Compound & Symmetry & System & Functional & Remark & Result \\
\hline
free-standing (112) slab of tetragonal (P42/nmc) Hf₀.₅Zr₀.₅O₂ with 7 cation layers & - & indexed on a 3.6 × 3.6 × 5.2 Å cell, Hf and Zr in alternate planes, bare & PBEsol on r2SCAN+rVV10 geometries & not checked against measurements; the film left that phase as it relaxed, and what it became depends on the search & surface excess energy per unit area relative to the parent crystal, averaged over both sides 1.541 J/m^2; total energy relative to the bulk m-phase (P21/c) 610.5 meV per cation; abs. face-to-face vacuum-level offset 0.01 eV \\
rutile (titanium dioxide) & - & O monovacancy, charge 0, spin 1, about C1 symmetry, nucleus: Ti with 6 O at 1.98 to 2.05 Å, 5.45 Å from the atom with the most spin & PBEsol on HSE06 geometries & hardly checked against measurements for such a metal; much of the isotropic part may be the PAW potential's error; the orbital term is left out, and may be large & isotropic hyperfine parameter a for ⁴⁷Ti 6.55 MHz \\
gaseous IrCp(CO)(NMe3) & - & name: carbonyl(cyclopentadienyl)(trimethylamine)iridium & binary-encounter-Bethe (BEB) theory on Hartree-Fock orbitals with an ωB97M-V threshold & not checked against measurements; Hartree-Fock's electronic state may differ from DFT's & total ionization cross section at an incident electron energy of 8 eV 0.683 Å²; total ionization cross section at an incident electron energy of 10 eV 1.67 Å²; total ionization cross section at an incident electron energy of 12 eV 3.27 Å²; total ionization cross section at an incident electron energy of 15 eV 5.79 Å²; total ionization cross section at an incident electron energy of 20 eV 11.6 Å²; total ionization cross section at an incident electron energy of 30 eV 20.9 Å² \\
Si–F bond-breaking reaction of SiF₃-F with NH₃ in water & - & 3 further explicit waters, etchant at 1 mol/L, associative path & LC-ωPBE-D3(BJ)/SMD//B3LYP-D4 & this method missed its lab check; no saddle was found, so a constrained structure stands in for it; in ωB97M-V/SMD it lies below a neighboring minimum, so is no barrier from that side & relative Gibbs free energy of TS1 (Si-O bond forming and 2 H transfers, 25 °C, separated reactants set to zero) 32.2 kJ/mol \\
gaseous InH2(SiMe3) & - & name: dihydrido(trimethylsilyl)indium & ωB97X-D3(BJ) & - & distance from the indium centre to a ligand hydrogen atom 1.738 Å; r(In-Si) 2.546 Å; H–In–H angle 114 deg; minimum bond angle θ(H–In–Si) 122 deg; maximum bond angle θ(H-In-Si) 124 deg \\
O vacancy (V_O) in an MIM stack of amorphous HfO₂ with TiN(001) electrodes, 5.2 more O atoms/nm² & - & 4.2 Å from the electrode's outer plane at interface 1, in the amorphous HfO2, at a site bonded to 4 Hf, 8.6×10¹³ per cm² & HSE06 & one site in one model; includes a wider rearrangement of the stack; only its sign was checked against measurements & Δφbn (positive if EWF rises) -0.52 eV \\
a-InGaZnO₄ obtained at a quenching rate of 3 K ps⁻¹ & - & Zn atom (bonded to 4 O at 1.99 to 2.14 Å), defect-free, quenched sample 2 & r²SCAN & such values missed their lab check; a learned potential made the glass & ⁶⁷Zn quadrupolar coupling constant C_Q -6.8 MHz; EFG asymmetry parameter η 0.69 \\
bare AlN(10-10) & - & O atom (bonded to Mo, and to Al of the surface) of intact adsorbed MoO2Cl2, coverage 1.08 per nm² & PBEsol ΔSCF on r2SCAN+rVV10 geometries & its lab check passed, but had no case like this; partly dissociated, with a bond stretched by over 18%; at best metastable, as a reacted form is lower; less sure, as electrons probably drifted into a level that the hole pulls down & oxygen 1s ionisation energy referred to the adsorbate-free surface's vacuum level after calibration against a single measured line 536.29 eV \\
gaseous ZnEt2(NMe3) & - & name: diethyl(trimethylamine)zinc & ωB97M-V//ωB97X-D3(BJ) & - & C 2p contribution to the orbital from which the electron is removed in vertical ionisation 78 %; H 1s contribution to the orbital from which the electron is removed in vertical ionisation 10 %; C 2s contribution to the orbital from which the electron is removed in vertical ionisation 6 %; fraction of the orbital vacated by vertical ionization not spanned by the occupied free-atom shells 4 %; root-mean-square orbital radius r_rms of the electron removed by vertical ionization 2.2 Å \\
crystalline La(C₅H₅)₃ & - & molecules joined by long bonds, space group P21/c, 8 formula units per primitive cell, hypothetical packing copied from the Ho analogue & PBE0-D4//rev-vdW-DF2 & the same calculation in rev-vdW-DF2 missed its lab check on differences between like compounds & electronic sublimation energy (no vibrational corrections) 136.5 kJ/mol; molar enthalpy of sublimation at T = 298 K, taken as the electronic sublimation energy minus 2RT 131.5 kJ/mol; D4 dispersion correction to the static sublimation energy 114.9 kJ/mol \\
neutral C atom interacting with a neutral Xe atom in vacuum & - & lowest electronic state found, head-on collision, by centre-of-mass energy & scalar-relativistic LDA & not checked against measurements & distance of closest approach r0 at E = 1 eV 1.772 Å; distance of closest approach r0 at E = 3 eV 1.630 Å; distance of closest approach r0 at E = 10 eV 1.414 Å; distance of closest approach r0 at E = 30 eV 1.186 Å; distance of closest approach r0 at E = 100 eV 0.912 Å; distance of closest approach r0 at E = 300 eV 0.658 Å \\
amorphous Si₄₄O₆₆ cell representing SiOₓ at x = 1.5 & - & reaction Si-Si + HF → Si-F + H-Si of one molecule with one Si-Si bond, at one 2.33 Å bond picked as typical, with the attacked Si bonded to 1 O and 3 Si, and the leaving Si to 3 O and 1 Si at angles of 105°, 110° and 115° to the bond, in the product & r2SCAN+rVV10 & the glass is a bond-switching model & q_Bader(attacked Si) 1.52 e; net atomic charge of the leaving Si from Bader analysis 3.12 e; q_Bader(F of the molecule) -0.86 e; net Bader charge on the transferring H -0.68 e \\
aqueous half-reaction [CrO2F2(H2O)] + H2O + 3 H⁺ + 3 e⁻ ⇌ [CrF2(OH)(H2O)3] & - & - & r2SCAN-D4/SMD//B3LYP-D4 with 12 explicit outer waters & the method's mean absolute error on like measurements is 0.30 V & E° vs SHE 1.34 V \\
gas-phase reaction InBr3(C2H4) → InBr3 + C2H4 & - & - & PBE0-D3(BJ) & this method missed its lab check & bond dissociation energy at 298 K (as an enthalpy) 48.2 kJ/mol; reaction entropy change at 298 K, 1 bar 127 J/(mol K) \\
bare W(110) & - & reaction Ta(NtBu)(NMe2)3 → C10H26N4Ta* + H* (by C-H scission; Ta(NtBu)(NMe2)3 = (tert-butylimido)tris(dimethylamido)tantalum) at a full inhibitor layer of butanethiol (bound by BuSH → C4H9* + S* + ½ H2; 2.7 per nm²), 1.48 nm² cell & r2SCAN+rVV10 & not checked against measurements & ETS relative to the separated reactants 0.47 eV; ΔE‡ (from the adsorbed state) 1.39 eV; transition-state destabilization by the inhibitor (positive if raised), inhibited minus uninhibited surface at their respective best sites 4.50 eV; reaction energy with the products still adsorbed, referenced to the separated reactants 0.00 eV \\
gas-phase reaction NbF4(OtBu) → NbF4 + OtBu & - & - & PBE0-D3(BJ) & not checked against measurements & bond dissociation energy at 298 K (as an enthalpy) 383.6 kJ/mol; reaction entropy change at 298 K, 1 bar 178 J/(mol K) \\
Ge on Ta's site in amorphous TaN & - & mean over sites & RPBE on r2SCAN geometries & not checked against measurements; a learned potential made the glass; some hops don't start from their lowest state; some hops end in hardly any well; the glass settled further at some sites; some hops differ from the host atom's; sites were chosen for an easy hop of the host's atom & ΔQ relative to Ta self-diffusion (ΔEm − Eb, vacancy mechanism, Eb > 0 for attraction) -1.21 eV \\
HfSiO4 & I41/amd & N on O's site, charge +2, spin 1/2, about C1 symmetry, nucleus: Hf with 8 O at 2.03 to 2.49 Å, 3.4 Å from the atom with the most spin & HSE06 & a lower, rearranged state exists; the isotropic part lacks core polarization & ¹⁷⁷Hf Fermi contact hyperfine interaction 5.31 MHz; ¹⁷⁷Hf dipolar HFC A_dip (A∥ = A_iso + 2A_dip) 1.02 MHz \\
wurtzite-phase AlN(0001) layer between two tantalum (111) contacts held at the same potential & - & 8 cation planes thick, bcc Ta strained to fit the film, abrupt single-domain model, planes counted from the interface that the polarization points away from & r2SCAN+rVV10 & not checked against measurements; an electrode reconstructed & out-of-plane polar displacement of cations relative to anions in cation layer 1 0.58 Å; out-of-plane polar displacement of cations relative to anions in cation layer 2 0.59 Å; out-of-plane polar displacement of cations relative to anions in cation layer 3 0.59 Å; out-of-plane polar displacement of cations relative to anions in cation layer 4 0.59 Å; out-of-plane polar displacement of cations relative to anions in cation layer 5 0.59 Å; out-of-plane polar displacement of cations relative to anions in cation layer 6 0.59 Å \\
Sr2Pt2In & C2/c & r2SCAN structure, axes b < c < a & r2SCAN + SOC & - & average Fermi velocity 3.89 ×10⁵ m/s \\
aqueous conversion of [Zn(H2PO4)(H2O)5]⁺ (octahedral, singlet, ligand bound by 1 phosphoryl O, protonated at phosphoryl O ×2) to [Zn(H2PO4)(H2O)4]⁺ (trigonal bipyramidal, singlet, ligand bound by 1 phosphoryl O, protonated at phosphoryl O ×2) & - & balanced by liquid water; ligand, in any protonation state: phosphate & LC-ωPBE-D3(BJ)/SMD//B3LYP-D4 with no outer waters & not checked against measurements & standard free energy change ΔG° at 25 °C 6.5 kJ/mol \\
charge-compensated Al-doped tetragonal HfO₂ (P42/nmc) with Al on 12.5% of cation sites and vacancies on 3.12% of O sites & - & stress-free, one quasi-random Hf28Al4O62 cell & r2SCAN+rVV10 & the tetragonal cell is distorted, and is tetragonal only on average & cell volume normalised by the number of cation sites 32.81 Å3 \\
Al₂O₃ (amorphous) & - & reaction Al-O + NH3 → Al-NH2 + H-O of one molecule with one Al-O bond, at one 1.83 Å bond picked for a low transition state, with the attacked Al bonded to 5 O, and the leaving O to 3 Al at angles of 118° and 148° to the bond & PBE0-D3(BJ) on r2SCAN+rVV10 geometries & barely checked against measurements; a learned potential made the glass; other bonds change too; probably about 0.2 eV too low, to judge by coupled cluster on molecules; the search is unsure in glasses with a metal & activation energy Ea from the lowest-energy pre-reaction state at the bond 0.82 eV \\
amorphous Ga2O3 & - & O atom (bonded to 3 Ga; 3.44 Å from the defect) at an O vacancy (charge 0; the missing O was bonded to 3 Ga; nearest metals Ga at 1.5 Å, Ga at 1.6 Å, Ga at 2.2 Å, Ga at 3.4 Å and Ga at 3.5 Å) & LAK on r2SCAN geometries & such values missed their lab check; a learned potential made the glass & ¹⁷O NMR quadrupolar coupling parameter C_Q 5.37 MHz \\
monoclinic HfO2 & P21/c & interstitial C, net spin 0 μB at charge 0 and 1 μB at charge -1, in a metastable form at charge -1 & r²SCAN & a lower electronic state was found; one charge is never the lowest (negative U); the host also self-traps holes; such barriers missed their lab check, and real ones can be far lower & classical hole capture barrier at charge -1 from the configuration coordinate diagram 0.65 eV \\
gas-phase reaction Al(CH3)3 + Si(OOH)(OSiH3)3 → Al(OOSi(OSiH3)3)(CH3)2 + CH4 & - & second reactant: a molecular model of a hydroperoxide; surface modeled: silica & ωB97X-D3(BJ) & the new group bends back onto the metal, which a surface may not allow & Al–O internuclear separation for the new bond in the first-listed product 1.83 Å; Mayer's bond order for the new aluminum-oxygen bond in the first-listed product 0.77; Hirshfeld charge of Al in the first product 0.51 e \\
Hf₀.₅Zr₀.₅O₂ with the monoclinic P21/c structure and 9.38% cationic substitution by Ti & - & stress-free, one quasi-random Zr15Hf14Ti3O64 cell & r2SCAN+rVV10 & not checked against measurements & pseudocubic short-axis length 5.082 Å; intermediate edge length of the pseudocubic cell 5.179 Å; longest cell edge in the pseudocubic setting 5.264 Å \\
amorphous indium gallium zinc oxide with an atomic ratio of In:Ga:Zn = 10:1:1 & - & O atom (bonded to 3 In; to 4 In without the defect; 2.26 Å from the defect) at an O vacancy (charge +2; the missing O was bonded to 3 In and 1 Zn; nearest metals Zn at 2.1 Å, In at 2.2 Å, In at 2.3 Å, In at 2.3 Å and Ga at 3.4 Å) & r²SCAN & such values missed their lab check; a learned potential made the glass & ¹⁷O NMR quadrupolar coupling parameter C_Q 3.82 MHz; EFG asymmetry parameter η 0.65 \\
(2×1)-reconstructed Si(100) carrying one H on every dimer atom & - & etch step (*Si)2(*SiH)SiF + HF(g) + HF(g) → (*Si)2SiF2 + *SiH2 + HF(g) (HF breaking the Si-Si dimer bond, with a second HF as the proton's relay), 1.18 nm² cell & RPBE//r2SCAN+rVV10 & not checked against measurements; other bonds change too; the product probably lies well above its usual form & reaction energy from the separated reactants to the separated products 0.88 eV \\
bare Cu(111) & - & reaction [C6H8]H* + RuO4 → [C6H8]ORuO2(OH)* at a full inhibitor layer of 1-hexyne (bound by BuCCH → C6H9* + ½ H2; 6.1 per nm²), 1.48 nm² cell, gas at 10 Pa & transition-state theory on r2SCAN+rVV10 & not checked against measurements; an unconfirmed saddle; each molecule is taken to wait as the bound ion; the adsorbed precursor is ionized, so this holds only at about one per cell; with estimated vibrations & lg(r_net / s⁻¹) per site, competing pathways excluded, T = 150 °C -2.8; lg(r_net / s⁻¹) per site, competing pathways excluded, T = 250 °C -1.6; lg(r_net / s⁻¹) per site, competing pathways excluded, T = 350 °C -1.5 \\
gaseous W(CO)2 & - & name: dicarbonyltungsten & PBE0-D3(BJ)//ωB97X-D3(BJ) & not checked against measurements; a ground state's spin is unsure & ionization energy (adiabatic) 7.36 eV \\
bare Ir(111) surface & - & C atom (in C9H15Pt; bonded to 3 C and Pt) of the adsorbed product of the step Pt(MeCp)Me3 → C9H15Pt* + H* (Pt(MeCp)Me3 dissociates at a C-H bond of the ring's methyl), coverage 0.98 per nm² & PBEsol ΔSCF on r2SCAN+rVV10 geometries & not checked against measurements; the product may have lower forms & core-level C 1s binding-energy shift (relative to C bonded to 3 C and Pt in gaseous Pt(MeCp)Me3, after adding the adsorbate-free surface's work function) 0.11 eV \\